DFT results

When layered hexagonal Zn0.67Mg0.33O alloyed with Sr (16.7% of the cation sublattice), flat layers imposed (unstressed, disorder represented by a single Zn24Mg16Sr8O48 quasirandom cell) is calculated with HSE06 on r²SCAN+rVV10 geometries (remark: not checked against measurements), the energy relative to the wurtzite phase is 79.9 meV per formula unit.
When Mg-Mo codoped zincblende GaN with 12.5% and 4.17% of the cations replaced, respectively (unstressed, disorder represented by a single Ga40Mg6Mo2N48 quasirandom cell) is calculated with r²SCAN+rVV10 (remark: not checked against measurements), the energy relative to the wurtzite phase is 18.2 meV per formula unit.
We ran GGA-PBEsol on Si-doped rocksalt Zn0.67Mg0.33O with Si on 2.08% of cation sites and charge-compensating cation vacancies on 2.08% (unstressed, disorder represented by a single Zn30Mg16SiO48 quasirandom cell) (remark: the same calculation in r2SCAN+rVV10 missed its lab check) and found that its energy relative to the wurtzite phase is 42.4 meV per formula unit.
When zinc blende Zn0.67Mg0.33O with Li on 8.33% of the cation sites and compensating vacancies on 4.17% of the O sites (stress-free, one quasi-random Zn28Mg16Li4O46 cell) is calculated with r²SCAN+rVV10 (remark: not checked against measurements), the energy relative to the wurtzite phase is 36.1 meV per formula unit.
When layered hexagonal (held flat) GaN with Li on 12.5% of the cation sites and Si on 25% of the cation sites (stress-free, one quasi-random Ga30Si12Li6N48 cell) is calculated with DFT-LDA (remark: not checked against measurements), the energy relative to the wurtzite phase is 390.0 meV per formula unit.
We ran GGA-PBEsol on layered hexagonal (held flat) AlN with C on 4.17% of the anion sites and O on 4.17% of the anion sites (relaxed lattice, Al48C2N44O2 simulation cell) (remark: not checked against measurements) and found that its energy relative to the wurtzite phase is 171.7 meV per formula unit.
We ran DFT-LDA on rock salt-type ZnO:Li,In (25% Li, 25% In, relative to all cations) (unstressed, disorder represented by a single Zn24Li12In12O48 quasirandom cell) (remark: the same calculation in r2SCAN+rVV10 missed its lab check) and found that its energy relative to the wurtzite phase is -29.8 meV per formula unit.
When rock salt-type GaN:Be,Si (25% Be, 25% Si, relative to all cations) (unstressed, disorder represented by a single Ga24Be12Si12N48 quasirandom cell) is calculated with DFT-LDA (remark: the same calculation in r2SCAN+rVV10 missed its lab check), the energy relative to the wurtzite phase is 792.2 meV per formula unit.
When layered hexagonal (held flat) Zn0.67Mg0.33O with La on 12.5% of the cation sites and compensating vacancies on 6.25% of the cation sites (stress-free, one quasi-random Zn23Mg16La6O48 cell) is calculated with DFT-LDA (remark: not checked against measurements), the energy relative to the wurtzite phase is 80.6 meV per formula unit.
When rock salt AlN with Mg on 25% of the cation sites and Ge on 25% of the cation sites (stress-free, one quasi-random Al24Mg12Ge12N48 cell) is calculated with GGA-PBEsol (remark: the same calculation in r2SCAN+rVV10 missed its lab check), the energy relative to the wurtzite phase is 260.2 meV per formula unit.
We ran HSE06 on r²SCAN+rVV10 geometries on planar-constrained hexagonal h-GaN with 16.7% of the cations replaced by Be and 16.7% by Ti (unstressed, disorder represented by a single Ga32Be8Ti8N48 quasirandom cell) (remark: not checked against measurements) and found that its energy relative to the wurtzite phase is 312.7 meV per formula unit.
We ran GGA-PBEsol on planar-constrained hexagonal h-Al0.75Sc0.25N with 4.17% of the cations replaced by Zn and 4.17% by Zr (unstressed, disorder represented by a single Al32Sc12Zr2Zn2N48 quasirandom cell) (remark: not checked against measurements) and found that its energy relative to the wurtzite phase is 61.4 meV per formula unit.
We ran GGA-PBEsol on P-doped layered hexagonal AlN, held flat, with P on 4.17% of anion sites (relaxed lattice, Al48P2N46 simulation cell) (remark: not checked against measurements) and found that its energy relative to the wurtzite phase is 254.8 meV per formula unit.
When rock salt-type AlN:B,La (4.17% B, 4.17% La, relative to all cations) (unstressed, disorder represented by a single Al44B2La2N48 quasirandom cell) is calculated with DFT-LDA (remark: the same calculation in r2SCAN+rVV10 missed its lab check), the energy relative to the wurtzite phase is 320.0 meV per formula unit.
When zinc blende ZnO with Sc on 12.5% of the cation sites and compensating vacancies on 6.25% of the cation sites (stress-free, one quasi-random Zn39Sc6O48 cell) is calculated with GGA-PBEsol (remark: not checked against measurements), the energy relative to the wurtzite phase is 30.6 meV per formula unit.
When Y-doped rocksalt ZnO with Y on 8.33% of cation sites and charge-compensating cation vacancies on 4.17% (unstressed, disorder represented by a single Zn42Y4O48 quasirandom cell) is calculated with GGA-PBEsol (remark: the same calculation in r2SCAN+rVV10 missed its lab check), the energy relative to the wurtzite phase is 137.4 meV per formula unit.